Computed values

* polar orthorhombic (Pca21) Hf0.75Zr0.25O2 with Ga on 6.25% of the cation sites and compensating vacancies on 1.56% of the O sites, stress-free, one quasi-random Hf23Zr7Ga2O63 cell, uniform polarization reversal with oxygen crossing the cation planes, through Pbcm: r²SCAN+rVV10 (remark: not checked against measurements) switching barrier 145.8 meV per formula unit, energy of the reversed state relative to the start, with the dopants left in place 5.4 meV per formula unit, spontaneous polarization (half the charge switched along c) 71.0 μC/cm²
* Mg,Ta-codoped polar orthorhombic Hf$_{0.5}$Zr$_{0.5}$O$_2$ (Pca2₁) with 3.12% Mg and 6.25% Ta on the cation sites, zero stress, single Zr$_{15}$Hf$_{14}$Ta$_2$MgO$_{64}$ SQS cell, homogeneous polarization switching with polar and spacer layers interchanged: HSE06 on r²SCAN+rVV10 geometries (remark: not checked against measurements; may be too low, as this method's own top may lie elsewhere; another path to the same state is lower) switching barrier 41.1 meV per formula unit
* polar Pca2₁ orthorhombic Hf$_{0.5}$Zr$_{0.5}$O$_2$, (011) film, -3% biaxial strain, one Hf$_{16}$Zr$_{16}$O$_{64}$ SQS, lowest-barrier unconstrained switching path found, 32 f.u.: LDA (remark: not checked against measurements; the path passes a structure below both polar states) switching barrier 4.5 meV per formula unit
* wurtzite GaN co-doped with Ca (8.33% of cation sites) and Sn (8.33% of cation sites), zero stress, single Ga$_{40}$Ca$_4$Sn$_4$N$_{48}$ SQS, homogeneous polarization switching via the nonpolar h-BN-like phase: r2SCAN (remark: not checked against measurements) switching barrier 397.0 meV per formula unit, energy of the reversed state relative to the start, with the dopants left in place 6.2 meV per formula unit, spontaneous polarization (half the charge switched along c) 125.7 μC/cm²
* ZrO$_2$:(Sc,Cl) in the polar Pca2₁ phase, 6.25% cation-site Sc and 3.12% anion-site Cl, 0 GPa, one Zr$_{30}$Sc$_2$O$_{62}$Cl$_2$ quasirandom supercell, lowest of the unconstrained ferroelectric switching paths found, 32 formula units: r²SCAN+rVV10 (remark: not checked against measurements) switching barrier 38.8 meV per formula unit
* polar orthorhombic (Pca21) HfO2 with Lu on 6.25% of the cation sites and compensating vacancies on 1.56% of the O sites, (111) film at +2% biaxial strain, one quasi-random Hf30Lu2O63 cell, uniform polarization reversal with oxygen crossing the cation planes, through Pbcm: r²SCAN+rVV10 (remark: not checked against measurements) switching barrier 179.4 meV per formula unit, energy of the reversed state relative to the start, with the dopants left in place -3.3 meV per formula unit, spontaneous polarization (half the charge switched along c) 70.3 μC/cm², spontaneous polarization (normal to the film) 40.0 μC/cm²
* polar orthorhombic (Pca21) HfO2 with Sc on 3.12% of the cation sites and P on 3.12% of the cation sites, stress-free, one quasi-random Hf30ScPO64 cell, lowest unconstrained path found for polarization reversal in 32 formula units: r2SCAN (remark: not checked against measurements) switching barrier 45.9 meV per formula unit
* wurtzite BeO doped with 8.33% Mg on the cation sites, zero stress, single Be$_{44}$Mg$_4$O$_{48}$ SQS, homogeneous polarization switching via the nonpolar h-BN-like phase: r²SCAN+rVV10 (remark: not checked against measurements) switching barrier 270.2 meV per formula unit, energy of the reversed state relative to the start, with the dopants left in place 0.3 meV per formula unit
* polar Pca2₁ HfO$_2$ containing Sr on 6.25% of cation sites together with compensating O-site vacancies on 3.12% of O sites, Hf$_{30}$Sr$_2$O$_{62}$ SQS (one configuration), (111) film strained biaxially by -2%, collective polarization reversal, anions crossing the cation planes, Pbcm-mediated: r2SCAN (remark: not checked against measurements) switching barrier 140.5 meV per formula unit, energy of the reversed state relative to the start, with the dopants left in place 1.3 meV per formula unit, spontaneous polarization (half the charge switched along c) 63.9 μC/cm²
* Ba,Mo-codoped polar orthorhombic ZrO$_2$ (Pca2₁) with 3.12% Ba and 3.12% Mo on the cation sites, fully relaxed, one Zr$_{30}$BaMoO$_{64}$ SQS, uniform shift-across (SA) switching path through Pbcm, O passing through the cation planes: PBEsol (remark: not checked against measurements) switching barrier 118.5 meV per formula unit, energy of the reversed state relative to the start, with the dopants left in place 0.9 meV per formula unit, spontaneous polarization (half the charge switched along c) 67.3 μC/cm²
* polar Pca2₁ orthorhombic ZrO$_2$, (011) film, biaxial strain ε = -3%, uniform switching, spacer layer becoming polar and polar layer becoming spacer: HSE06 on r²SCAN+rVV10 geometries (remark: not checked against measurements) switching barrier 25.2 meV per formula unit
* Al,W-codoped polar orthorhombic ZrO$_2$ (Pca2₁) with 6.25% Al and 3.12% W on the cation sites, fully relaxed, one Zr$_{29}$Al$_2$WO$_{64}$ SQS, uniform shift-across (SA) switching path through Pbcm, O passing through the cation planes: HSE06 on r²SCAN+rVV10 geometries (remark: not checked against measurements) switching barrier 173.1 meV per formula unit